AlGe2TaO6 (space group Fm-3m), at 4 GPa | mBJ | calculated smallest direct gap: 2.864 eV